Calculated properties

| Crystal | Symmetry | Theory | Remark | Enthalpy of formation [eV per atom] |
|---|---|---|---|---|
| Zr3TaV4Ge4 | I4mm | HSE | - | -0.75 |
| YHfAu2Ge2 | P-3m1 | MACE-MPA-0 (machine-learned potential) | - | -0.57 |
| SnPb3S3Se | Cm | r²SCAN | - | -0.61 |
| Ta2VC2Si | I4mm | MS0 | - | -0.14 |
| Ba3Mg2Cu2As4 | P-3m1 | PET-MAD-S 1.6 (machine-learned potential) | - | -1.03 |
| TiOs2Pb | Fm-3m | GGA-PBEsol | - | 0.21 |
| SrZn2Ag3 | P6/mmm | WC | doubtful: it includes the strain energy of another functional's geometry | -0.23 |
| Ti6ZnSi | P-6m2 | HSE | - | -0.30 |
| Mg2LiNi | P4/mmm | r²SCAN | - | -0.02 |
| Co2AgSn4 | R-3m | HSE | - | 0.15 |
| BeCdSe2 | Pmc21 | r²SCAN | - | -0.80 |
| Al8NP7 | P-4m2 | GGA-PBEsol | - | -0.61 |